Simulation summary

Q: What does PBEsol give for Pt2Mo-type VNi2 (Immm)?
A: The D(E) averaged from about 0.2 eV below to about 0.2 eV above EF is 0.845 states/eV per atom and the mean carrier speed at the Fermi energy is 3.529 10⁵ m/s.

Q: What does GAM give for RhReZr2 (P4/mmm, #123) (at the lattice parameters of Zr2FeRh) (remark: doubtful)?
A: The mean carrier speed at the Fermi energy is 3.961 10⁵ m/s.

Task: estimate the r²SCAN result for SnMnSr2O6 (I4/m, #87) (+2.4% isotropic strain within the (001) plane).
Answer: largest on-site spin moment 2.628 Bohr magnetons, strain energy 13.31 meV atom⁻¹ and average of the two in-plane principal stresses (tension taken as positive) 7.122 GPa

Task: estimate the HSE06 result for Zn4NbTi (F-43m, #216).
Answer: D(E) averaged from about 0.2 eV below to about 0.2 eV above EF 0.706 states/eV per atom

Task: estimate the PBEsol result for Sc2GeS (I-42d, #122).
Answer: cell volume per atom 26 Å³ per atom

Task: estimate the HSE06 result for ZrSi2O6 (P-31m, #162).
Answer: calculated minimum direct band gap 5.701 eV

Task: estimate the r²SCAN+SOC result for RuScCa2O6 (Fm-3m, #225) (remark: not the ground state).
Answer: largest on-site spin moment 2.043 Bohr magnetons and maximum magnitude of the site-projected orbital moment 0.021 Bohr magnetons

Task: estimate the PBEsol result for RuB2-type osmium diboride (-2% isotropic strain within the (001) plane).
Answer: D(E) averaged from about 0.2 eV below to about 0.2 eV above EF 0.196 states/eV per atom, free-carrier plasma energy averaged over all directions 4.854 eV, directionally averaged resistivity–mean free path product 13.84 10⁻¹⁶ Ω m², strain energy 16.57 meV atom⁻¹ and average of the two in-plane principal stresses (tension taken as positive) -15.37 GPa